Relaxed structures from a DFT study of an N vacancy near the interface of Al2SiO5 on GaN(0001)

They can include metastable forms and reference structures, such as a clean host or a free molecule. Learned potentials proposed many of the starting structures, and made any amorphous part.

A periodic cell (Al60Ga150H8N149O152Si30, charge +2, net moment 1 μB), relaxed in HSE06:
549
Lattice="11.037 11.47 0 -11.92 11.47 0 0.5053 -0.5656 23.5528" pbc="T T T"
N -4.223 8.574 0.043
N 7.251 8.629 0.02
N -10.456 10.141 0.039
N -8.317 12.391 0.044
N 3.147 12.407 0.048
N -3.832 17.017 0.043
N 0.48 1.666 0.062
N 2.695 3.954 0.092
N -3.392 5.543 0.085
N -1.178 7.836 0.071
N 0.999 10.138 0.065
N -2.083 10.865 0.086
N 9.394 10.881 0.075
N 0.033 13.14 0.069
N 2.264 15.44 0.101
N -1.623 19.325 0.071
Ga -7.821 7.544 0.523
Ga 3.577 7.585 0.536
Ga -3.439 12.195 0.493
Ga 8.027 12.204 0.487
Ga -6.514 12.936 0.489
Ga 4.947 12.97 0.505
Ga -4.346 15.194 0.525
Ga 7.141 15.199 0.548
Ga -0.784 3.004 0.644
Ga 1.428 5.295 0.641
Ga -1.6 6.001 0.625
N 4.953 6.294 0.556
Ga -4.773 6.81 0.634
Ga -5.593 9.826 0.552
Ga 5.868 9.852 0.576
Ga -8.635 10.555 0.591
Ga 2.807 10.588 0.629
Ga -1.227 14.477 0.649
Ga -7.433 15.917 0.594
Ga 4.078 15.985 0.587
Ga 0.996 16.778 0.641
Ga -2.028 17.482 0.616
Ga -5.151 18.326 0.582
Ga 0.584 8.336 0.68
Ga -2.534 9.075 0.721
Ga -11.792 11.38 0.711
Ga -0.329 11.389 0.727
Ga -9.668 13.648 0.7
Ga 1.802 13.676 0.701
Ga 0.164 19.811 0.659
Ga -2.966 20.566 0.717
N -3.873 3.739 2.518
N -7.851 7.568 2.525
N -5.616 9.875 2.521
N 5.855 9.884 2.542
N -3.437 12.162 2.479
N 8.035 12.162 2.475
N -6.506 12.904 2.481
N 4.961 12.918 2.486
N -4.316 15.216 2.51
N -0.782 2.982 2.592
N 1.436 5.297 2.598
N -1.647 6.039 2.579
Ga 4.954 6.302 2.561
N -4.748 6.805 2.588
N 3.564 7.625 2.599
N 0.557 8.337 2.611
N -2.527 9.1 2.638
N -8.707 10.617 2.554
N 2.759 10.636 2.583
N -11.814 11.379 2.63
N -0.339 11.383 2.645
N -9.624 13.658 2.626
N 1.854 13.672 2.625
N -1.225 14.454 2.596
N -7.423 15.907 2.621
N 4.077 15.971 2.557
N 0.997 16.773 2.589
N -2.082 17.511 2.572
N -5.119 18.305 2.609
N 0.129 19.809 2.591
N -2.963 20.581 2.636
Ga 0.529 1.698 3.245
Ga -2.563 2.471 3.171
Ga 2.739 3.988 3.213
Ga -0.335 4.766 3.218
Ga -3.43 5.522 3.186
Ga -6.527 6.292 3.171
Ga -1.21 7.817 3.237
Ga -4.316 8.588 3.204
Ga 7.174 8.61 3.21
Ga -7.383 9.34 3.173
Ga 4.085 9.367 3.195
Ga -10.462 10.119 3.233
Ga 1.004 10.121 3.248
Ga -2.122 10.897 3.225
Ga 9.361 10.908 3.216
Ga -5.189 11.647 3.162
Ga 6.283 11.669 3.172
Ga -8.263 12.391 3.192
Ga 3.207 12.414 3.206
Ga -3.001 13.939 3.169
Ga -6.068 14.681 3.164
Ga 5.399 14.704 3.165
Ga 2.319 15.475 3.198
Ga -0.762 16.239 3.21
Ga -3.855 16.989 3.18
Ga 1.457 18.54 3.23
Ga -1.636 19.293 3.224
Ga 1.869 7.064 3.255
Ga 0.092 13.176 3.254
N -2.551 2.466 5.129
N -3.427 5.525 5.143
N -6.527 6.294 5.131
N -7.398 9.354 5.139
N -5.188 11.65 5.128
N 6.283 11.655 5.135
N -2.992 13.936 5.13
N -6.068 14.701 5.134
N 5.397 14.703 5.124
N -3.873 16.987 5.147
N 0.538 1.698 5.193
N 2.739 3.997 5.174
N -0.329 4.761 5.165
N 1.873 7.054 5.203
N -1.209 7.827 5.184
N -4.316 8.593 5.157
N 7.153 8.603 5.168
N 4.087 9.36 5.164
N -10.484 10.126 5.181
N 0.995 10.121 5.196
N -2.108 10.89 5.172
N 9.367 10.897 5.165
N -8.281 12.405 5.156
N 3.197 12.409 5.164
N 0.102 13.167 5.199
N 2.308 15.463 5.156
N -0.771 16.23 5.158
N 1.434 18.538 5.176
N -1.651 19.302 5.175
Ga 0.1 -0.089 5.828
Ga 2.301 2.182 5.82
Ga -0.794 2.978 5.789
Ga -3.878 3.739 5.767
Ga 1.417 5.267 5.823
Ga -1.664 6.035 5.782
Ga -4.768 6.801 5.769
Ga -7.828 7.571 5.795
Ga 0.531 8.357 5.844
Ga -2.556 9.102 5.8
Ga 8.953 9.117 5.801
Ga -5.642 9.861 5.79
Ga 5.84 9.889 5.813
Ga -8.715 10.613 5.818
Ga 2.744 10.652 5.838
Ga -0.347 11.386 5.835
Ga -3.429 12.159 5.795
Ga 8.046 12.168 5.796
Ga -6.517 12.893 5.785
Ga 4.958 12.935 5.785
Ga 1.872 13.69 5.816
Ga -1.226 14.447 5.788
Ga -4.303 15.196 5.785
Ga -7.438 15.821 5.831
Ga 4.075 15.985 5.772
Ga 1.001 16.747 5.792
Ga -2.07 17.51 5.782
Ga -5.064 18.313 5.821
Ga 0.125 19.816 5.822
Ga 3.534 7.685 5.867
N -0.783 2.977 7.736
N -3.878 3.734 7.719
N 4.504 4.513 7.732
N -1.649 6.04 7.721
N -4.774 6.802 7.72
N 6.702 6.798 7.721
N -7.832 7.569 7.739
N 8.929 9.096 7.747
N -5.651 9.871 7.742
N -3.423 12.16 7.742
N 8.055 12.16 7.742
N -6.535 12.933 7.726
N 4.941 12.934 7.729
N -1.223 14.449 7.736
N -4.316 15.203 7.727
N 4.062 15.984 7.723
N 0.995 16.749 7.737
N -2.091 17.512 7.718
N 0.088 -0.094 7.789
N 2.306 2.205 7.78
N 1.431 5.277 7.757
N 3.643 7.566 7.76
N 0.566 8.361 7.788
N -2.549 9.096 7.751
N 5.826 9.874 7.755
N -8.729 10.617 7.781
N 2.746 10.618 7.794
N -0.352 11.376 7.796
N 1.864 13.677 7.781
N 0.125 19.831 7.773
Ga -3.432 5.535 8.308
Ga -3.855 16.992 8.323
Ga 0.517 1.696 8.395
Ga -2.546 2.478 8.377
Ga 2.732 4 8.408
Ga -0.34 4.758 8.365
Ga -6.535 6.284 8.398
Ga 4.944 6.282 8.41
Ga 1.865 7.055 8.414
Ga -1.213 7.825 8.371
Ga -4.326 8.583 8.369
Ga 7.159 8.601 8.376
Ga -7.405 9.329 8.43
Ga 4.073 9.352 8.45
Ga -2.129 10.87 8.425
Ga 9.35 10.875 8.425
Ga -5.199 11.661 8.352
Ga 6.277 11.68 8.355
Ga -8.278 12.389 8.411
Ga 3.2 12.403 8.417
Ga 0.084 13.169 8.395
Ga -2.975 13.938 8.38
Ga -6.082 14.704 8.377
Ga 5.38 14.724 8.364
Ga 2.313 15.479 8.39
Ga -0.761 16.229 8.357
Ga 1.45 18.532 8.384
Ga -1.641 19.298 8.366
Ga -10.488 10.139 8.467
Ga 0.985 10.143 8.486
N -3.41 5.546 10.23
N -3.851 17.02 10.236
N -2.533 2.491 10.334
N -0.318 4.754 10.307
N 1.886 7.057 10.332
N -1.176 7.811 10.302
N -4.339 8.574 10.311
N 7.139 8.566 10.301
N -5.21 11.698 10.273
N 6.267 11.698 10.275
N -2.971 13.963 10.334
N -6.107 14.738 10.308
N 5.37 14.736 10.308
N -0.755 16.226 10.302
N 1.451 18.528 10.313
N -1.615 19.285 10.298
N 0.5 1.694 10.353
N 2.735 4.007 10.36
N -6.543 6.26 10.354
N 4.935 6.262 10.352
N -7.407 9.302 10.382
N 4.065 9.301 10.387
N -2.171 10.863 10.397
N 9.305 10.86 10.398
N -8.282 12.39 10.373
N 3.195 12.388 10.382
N 0.061 13.163 10.355
N 2.295 15.476 10.355
N -10.505 10.173 10.476
N 0.973 10.17 10.494
Ga -2.086 17.511 10.85
Ga 2.283 2.202 10.883
Ga -3.885 3.794 10.856
Ga -1.657 6.039 10.854
Ga -4.765 6.777 10.884
Ga 6.716 6.779 10.896
Ga -5.637 9.888 10.92
Ga 5.842 9.886 10.901
Ga -6.518 12.934 10.94
Ga 4.959 12.942 10.942
Ga 1.842 13.679 10.888
Ga -4.321 15.262 10.857
Ga 0.141 19.795 10.941
Ga -0.785 3.006 10.977
Ga 4.495 4.507 11.038
Ga 1.42 5.299 10.966
Ga 0.568 8.326 10.961
Ga -2.569 9.025 11.004
Ga 8.91 9.022 10.999
Ga 11.04 11.407 11.042
Ga -3.48 12.186 10.964
Ga 7.996 12.189 10.966
Ga -1.218 14.477 10.975
Ga 4.054 15.979 11.04
Ga 0.991 16.775 10.951
Ga -7.844 7.522 11.106
Ga 3.629 7.525 11.113
Ga -8.67 10.594 11.1
Ga 2.807 10.601 11.121
Ga -0.442 11.411 11.05
H -2.42 8.697 12.492
H -2.909 20.136 12.484
O 6.001 10.316 12.612
O -5.488 10.371 12.63
O 2.228 2.089 12.74
O -3.913 3.825 12.701
O -1.698 5.671 12.693
O -4.639 6.401 12.666
O 1.786 13.553 12.746
O -4.357 15.3 12.699
O -2.132 17.134 12.687
O -5.087 17.874 12.677
O 0.515 19.662 12.749
O 0.921 8.181 12.777
O -3.576 12.555 12.828
O 7.897 12.552 12.833
O -6.468 13.299 12.793
O 5.01 13.289 12.8
O 0.736 16.933 12.845
O -0.404 0.379 12.887
O -0.38 3.16 12.877
O 4.152 4.166 12.892
O 1.156 5.461 12.852
O 3.534 7.074 12.88
O -8.201 10.482 12.869
O 3.282 10.46 12.886
O -0.848 11.845 12.898
O -0.813 14.626 12.873
O 3.709 15.628 12.904
O 3.112 18.546 12.88
Al -4.807 13.732 13.411
Al 6.665 13.732 13.421
Al 0.606 1.777 13.501
Al -0.36 4.832 13.49
Al -3.295 5.429 13.501
Al 0.166 13.241 13.513
Al -0.779 16.301 13.471
Al -3.729 16.904 13.495
Al -8.06 13.717 13.588
Al 3.418 13.71 13.6
Al 2.112 6.674 13.774
Al 1.705 18.124 13.784
Al -2.428 11.651 13.891
Al 9.057 11.652 13.882
O -3.352 10.086 14.017
O 8.132 10.094 14.018
Si -5.036 10.07 14.11
Si 6.447 10.072 14.1
Si 0.526 8.828 14.209
Si 0.103 20.293 14.177
Al -5.135 7.036 14.264
Al 6.361 7.043 14.289
Si 4.255 4.778 14.417
O -10.157 10.211 14.438
O 1.319 10.208 14.445
Si -8.63 10.818 14.364
Si 2.853 10.807 14.382
Si 3.827 16.233 14.433
O -1.005 8.891 14.532
O -1.433 20.37 14.457
O -3.364 7.032 14.607
O -5.556 8.636 14.602
O 5.951 8.645 14.642
O -3.783 18.509 14.596
O -8.463 12.385 14.651
O 3.005 12.375 14.656
O 5.526 5.616 14.829
Al 8.835 8.637 14.845
O 5.11 17.066 14.826
O -2.716 4.481 14.866
Al -2.672 8.631 14.875
O -3.186 15.95 14.866
O 2.912 5.504 15.057
O 1.137 7.545 15.091
O 6.02 11.191 15.145
O -4.801 13.815 15.086
O 6.683 13.873 15.093
O -7.844 14.735 15.109
O 3.648 14.724 15.125
O 2.499 16.976 15.082
O 0.698 19.008 15.07
O 0.773 1.699 15.17
O -5.434 11.148 15.215
O 0.32 13.162 15.183
O -0.731 16.705 15.242
O -0.289 5.247 15.266
O -2.223 12.209 15.474
O 9.286 12.208 15.465
O -7.949 10.291 15.818
O 3.542 10.281 15.833
Si -1.717 4.757 16.025
Si -2.158 16.212 16.002
Al 0.079 6.763 16.445
O -2.973 9.197 16.443
O 8.642 9.21 16.43
Al -0.345 18.208 16.427
Al 1.031 0.801 16.555
Al -6.371 11.131 16.644
Al 5.159 11.105 16.633
Al 0.611 12.282 16.575
Si -5.248 13.883 16.574
Si 6.227 13.907 16.581
Al 3.171 13.849 16.718
Al -8.344 13.861 16.692
O -1.386 3.365 16.846
O -6.637 12.994 16.84
O 4.864 12.984 16.829
O -1.826 14.826 16.816
O 1.746 3.491 16.909
Al 2.729 5.031 16.888
O -10.743 10.557 16.876
O 0.76 10.568 16.885
O 1.319 14.963 16.914
Al 2.325 16.486 16.948
O -2.213 17.569 16.929
O -1.787 6.113 16.952
Al -2.45 12.803 17.026
Al 9.041 12.826 17.002
O 6.13 15.348 17.241
O -5.341 15.354 17.169
O -9.258 12.433 17.276
O 2.238 12.439 17.297
O 1.457 6.174 17.412
O -0.321 8.151 17.432
Al -8.873 10.616 17.354
Al 2.652 10.636 17.386
O 1.021 17.639 17.408
O -0.779 19.594 17.407
O 3.893 6.664 17.528
O 6.761 6.82 17.541
O 7.34 13.092 17.54
O -4.158 13.106 17.578
Al -0.22 14.707 17.648
Al 0.223 3.229 17.671
O 3.953 3.894 17.696
O 6.544 10.166 17.733
O 3.437 18.004 17.664
O -4.781 6.76 17.785
Si 8.142 9.707 17.824
O 3.531 15.307 17.753
O -0.185 1.382 17.867
Si -3.338 9.688 17.883
O -4.941 10.153 17.914
O -0.621 12.861 17.873
Si 0.393 9.428 17.993
Si -0.066 20.866 17.972
Al -3.047 6.723 18.236
O 2.027 9.054 18.199
O -7.314 10.758 18.183
O 4.212 10.807 18.198
O -2.527 11.168 18.209
O 8.925 11.187 18.233
Al -3.466 18.229 18.159
O 1.569 20.496 18.165
Si 5.347 6.98 18.261
Al 2.441 7.324 18.397
Al 1.979 18.768 18.439
Si -6.193 6.798 18.523
Al -6.414 15.544 18.495
Al 5.072 15.484 18.609
O -3.012 8.419 18.848
O 8.407 8.445 18.824
O -0.152 4.093 19.127
O 5.031 8.31 19.119
Al -6.172 9.868 19.141
O -0.586 15.642 19.063
Al 5.453 10.066 19.187
O -0.219 10.217 19.226
Al 10.313 11.611 19.248
O -0.68 21.65 19.207
O -2.633 5.302 19.268
O 5.401 5.661 19.32
O -6.634 8.184 19.273
Al -1.176 11.632 19.257
O -3.095 16.822 19.267
Al 7.103 13.19 19.394
O -2.693 14.074 19.413
O -2.312 2.545 19.484
Al -4.347 13.379 19.451
Si -2.107 15.619 19.622
O 4.89 16.985 19.566
Si -1.694 4.089 19.654
O 5.753 14.256 19.662
O -5.772 14.396 19.653
O 2.207 6.92 20.012
O 6.636 11.543 19.963
O 1.659 18.446 20.059
O -4.459 11.809 20.24
O -0.782 0.902 20.895
O -6 10.025 20.935
O -1.222 12.408 20.9
Al 5.602 6.021 21.04
O 5.354 10 21.062
O -1.718 15.336 21.249
O 1.422 2.573 21.321
O -1.311 3.83 21.282
O 2.382 4.711 21.328
O -2.045 7.22 21.316
O -5.11 7.47 21.323
O 6.366 7.54 21.32
O 8.05 9.88 21.342
O -10.169 11.107 21.303
O 1.31 11.101 21.334
O 0.993 14.05 21.332
O 1.91 16.2 21.325
O -2.492 18.796 21.308
O 2.918 9.025 21.394
O -8.486 9.116 21.351
O -3.367 9.768 21.378
O 7.229 13.423 21.355
O -7.337 13.921 21.436
O -4.201 13.933 21.356
O 4.177 14.073 21.439
Al -2.03 2.153 21.517
Al -5.815 5.856 21.52
O 0.414 6.056 21.483
Si 2.399 6.345 21.498
Al -6.83 8.445 21.525
O 0.246 8.645 21.464
Si -4.603 10.775 21.463
Si 6.749 10.804 21.471
Al -2.457 13.683 21.518
Si 5.807 14.391 21.522
Si -5.772 14.472 21.55
O 6.259 15.935 21.508
O -0.098 17.518 21.498
Si 1.982 17.83 21.504
O 3.618 18.165 21.532
O -0.155 20.119 21.461
Al 0.497 4.224 21.594
O 4.079 6.692 21.599
Al 4.587 8.486 21.641
Al 0.062 15.717 21.61
Al -3.514 8.065 21.692
Al 7.961 8.165 21.665
O -5.709 16.073 21.683
Al 0.834 0.993 21.757
Al 3.068 3.17 21.798
Si -9.915 9.609 21.815
Si 1.518 9.599 21.844
Al 0.394 12.473 21.762
Al 2.625 14.677 21.809
Si -0.566 7.305 21.875
Si -1.007 18.802 21.869
H -2.925 4.996 22.62
H -1.583 10.218 22.622
H 9.903 10.24 22.61
H 3.596 11.841 22.583
H -7.86 11.85 22.578
H -3.311 16.469 22.577
N -4.705 11.109 23.24
N 6.733 11.124 23.253
N -1.998 1.937 23.421
N 2.312 6.527 23.387
N -2.443 13.407 23.419
N -5.617 14.147 23.441
N 5.885 14.158 23.428
N 1.889 18.002 23.382
N 0.227 4.177 23.524
N -5.992 5.711 23.536
N -6.813 8.753 23.478
N 4.632 8.77 23.542
N -0.214 15.648 23.534
